First-principles data

[PBEsol] indium-doped ZrO₂ in the polar Pca2_1 phase, In on 6.25% of cation sites with compensating V_O on 1.56% of O sites, stress-free, single Zr₃₀In₂O₆₃ special quasirandom structure, lowest-barrier path found without constraints for polarization reversal in 32 formula units (remark: not checked against measurements): polarization reversal barrier = 28.7 meV per formula unit